Compound  Space group  System  Method  E<sub>vac</sub> − E<sub>F</sub> [eV]
hexagonal Al1 N3 Ti2 V2  P6<sub>3</sub>/mmc  (10-12) surface  r2SCAN  3.4
rhombohedral Mo3 N2  R-3m  (10-11) surface  PBEsol  4.6